DFT results

[SCAN] VSiGe (P3_212, trigonal) (remark: doubtful: it includes the strain energy of another functional's geometry): energy relative to the composition-weighted average of VSi2 and VGe2 in their P6222 forms = 32.94 meV/atom